Experiment gives TaB2 (P6/mmm) a formation enthalpy of -209.2 kJ/mol (298 K). According to r²SCAN, tantalum boride (TaB2) (I4_1/amd) has a formation energy of -0.67 eV/atom.
At the optB88-vdW level, the La-Y-Bi compound LaY5Bi6 (C2/m) (remark: doubtful: it includes the strain energy of another functional's geometry) shows a formation energy of -0.98 eV/atom.
At the vdW-DF-C09 level, La8SiGe7 (Cm) (remark: doubtful: it includes the strain energy of another functional's geometry) shows a formation energy of -0.85 eV/atom.
At the SevenNet-0 (machine-learned potential) level, VRh (P4/mmm) shows a formation energy of -0.37 eV/atom.
At the PBEsol level, strontium gold nitride (Sr2AuN) (R-3m) shows a formation energy of -0.62 eV/atom.
At the PET-MAD-S 1.6 (machine-learned potential) level, TaAu5 (C2/m) shows a formation energy of 0.00 eV/atom.
At the HSE06 level, Rb4Hg2O (C2/m) (remark: doubtful: it includes the strain energy of another functional's geometry) shows a formation energy of -0.46 eV/atom.
According to rVV10, CGeSi3 (Imm2) (remark: doubtful: it includes the strain energy of another functional's geometry) has a formation energy of 0.21 eV/atom.
At the PBEsol level, tantalum niobium molybdenum phosphide (TaNbMoP3) (Cm) shows a formation energy of -0.95 eV/atom.
At the PBEsol level, the Mg-La-Ir-Au compound Mg3La3Ir2Au (P-62m) shows a formation energy of -0.60 eV/atom.
According to PBEsol, BiCd2SbAs2O10 (P1) has a formation energy of -1.35 eV/atom.
According to r2SCAN+SOC, tantalum tungsten molybdenum carbide (Ta2WMoC4) (P3m1) (remark: doubtful: it includes the strain energy of another functional's geometry) has a formation energy of -0.25 eV/atom.